δ-VN
functional: r²SCAN
density of states within about 0.4 eV of the Fermi level: 0.843 states/eV per atom
highest zone-centre vibration of the computed cell: 545.6 cm⁻¹

LiCuAl2S4 (I-4)
functional: PET-MAD-S 1.6 (machine-learned potential)
elastic constant C44: 41.71 GPa
Poisson's ratio (Hill average): 0.297
longitudinal speed of sound in a polycrystal: 6.131 km/s
transverse speed of sound in a polycrystal: 3.295 km/s
elastic Debye temperature: 410.6 K

C (Fd-3m), +3% biaxial strain in the (110) plane
functional: r²SCAN
remark: without LO-TO splitting
highest zone-center phonon frequency: 1301 cm⁻¹
expt.: unstrained C (diamond, Fd-3m): highest zone-centre phonon = 1332 cm⁻¹ (single crystal, Raman)

Ag2ZnTiS3Te (Cm, no. 8)
functional: r²SCAN
lowest optical phonon at the zone centre (negative if imaginary): 48.20 cm⁻¹

Y2PdAg (P4/mmm, no. 123)
functional: MACE-MPA-0 (machine-learned potential)
lowest optical phonon at the zone centre (negative if imaginary): 72.31 cm⁻¹

Ba3Bi2 (R-3, no. 148)
functional: PET-OMat-S (machine-learned potential)
elastic constant C44: 12.50 GPa
Poisson's ratio (Hill average): 0.263
longitudinal speed of sound in a polycrystal: 2.586 km/s
transverse speed of sound in a polycrystal: 1.467 km/s
elastic Debye temperature: 133.9 K

GaAlN2 (Pmn21, no. 31), -1.5% biaxial strain in the (001) plane
functional: PBEsol
volume: 10.7 Å³ per atom

TiVInC (P-6m2, no. 187)
functional: r²SCAN
resistivity from phonons at 300 K (in the basal plane): 37.35 μΩ cm
resistivity from phonons at 300 K (along c): 84.36 μΩ cm
electron-phonon coupling constant λ: 0.322
electrons' mean free path at 300 K: 6.317 nm

YAgSeS (P3m1), +0.5% biaxial strain in the (0001) plane
functional: PBEsol
lowest optical phonon at the zone centre (negative if imaginary): 15.61 cm⁻¹
mean electronic relative permittivity: 8.086
long-wavelength refractive index (mean over directions): 2.844
birefringence (extraordinary less ordinary index): -0.069

SrPd2Al3 (P6/mmm, no. 191)
functional: HSE06
bulk modulus: 92 GPa

hexagonal YSi2, +1.2% shear strain between [0001] and [1-100]
functional: r²SCAN
lowest optical phonon at the zone centre (negative if imaginary): 134.4 cm⁻¹

Ti2NbRuAl4 (Pmmm, no. 47)
functional: HSE06
remark: doubtful: it includes the strain energy of another functional's geometry
formation energy: -0.53 eV per atom